## Ru4 Sm1 Sn6 (I-42m)
r2SCAN meta-GGA results
distance between the nearest ruthenium and tin atoms: 2.58 Å
distance between the nearest samarium and ruthenium atoms: 3.28 Å

## Ag2 Fr1 Po2 Rb1 (P-3m1)
r2SCAN+rVV10 results
energy above the ground-state hull: 7 meV per atom
mass density: 6.87 g/cc
formation energy per atom including spin-orbit coupling: -0.537 eV/atom
DOS at the Fermi level (SOC included): 0.001 per eV per atom

## C12H11ClO4S (P-1)
r2SCAN+rVV10 results
distance between the nearest carbon and hydrogen atoms: 1.08 Å
distance between the nearest carbon and oxygen atoms: 1.21 Å
nearest-neighbour C–C distance: 1.36 Å
distance between the nearest oxygen and sulfur atoms: 1.50 Å
distance between the nearest carbon and chlorine atoms: 1.75 Å

## Tl(NH3)2Cl (C2/c)
r2SCAN+rVV10 results
distance between the nearest nitrogen and hydrogen atoms: 1.01 Å
distance between the nearest hydrogen and chlorine atoms: 2.44 Å
distance between the nearest thallium and nitrogen atoms: 2.58 Å

## Mn2 O6 Ti1 (C2/m)
r2SCAN+U+rVV10 results
average Bader volume of Mn: 6.8 Å³
average Bader volume of Ti: 6.8 Å³
average Bader volume of O: 12.7 Å³

## Ni1 P2 Sr2 (C2/m)
r2SCAN meta-GGA results
L*: 65
a* value: 1
color parameter b*: 3
C*ab: 3

## MgPdPt (P63/mmc)
r2SCAN meta-GGA results
plasma energy: 4.21 eV
RMS Fermi velocity: 4.15 ×10⁵ m/s
resistivity–mean free path product (ρλ): 13.9 ×10⁻¹⁶ Ω m²
ωp,min: 3.71 eV
Drude plasma energy (maximum over directions): 5.07 eV
resistivity × MFP along the best axis: 9.49 ×10⁻¹⁶ Ω m²

## O6 Sc1 Ta1 Zr1 (P42nm)
r2SCAN meta-GGA results
Vzz at the Sc nucleus: 2.13 ×10²¹ V/m²
asymmetry parameter of the electric field gradient at Sc: 0.29
size of the Sc NMR quadrupolar coupling CQ: 11.4 MHz
highest pure quadrupole resonance frequency of scandium: 2.41 MHz
Vzz at the Zr nucleus: 6.42 ×10²¹ V/m²
asymmetry parameter of the electric field gradient at Zr: 0.50

## C1 Ho1 Rh3 (Pm-3m)
r2SCAN meta-GGA results
elastic constant C11: 337 GPa
elastic constant C12: 159 GPa
elastic constant C44: 82.5 GPa

## Cu2 Ga3 Y1 (P6/mmm)
r2SCAN meta-GGA results
distance between the nearest copper and gallium atoms: 2.52 Å
distance between the nearest yttrium and copper atoms: 3.04 Å

## C10H11BrN4 (P-1)
HSE06 hybrid DFT results
calculated band-gap energy: 4.3 eV

## TbHI2 (R3m)
r2SCAN+rVV10 results
electron effective mass m*: 0.79 m_0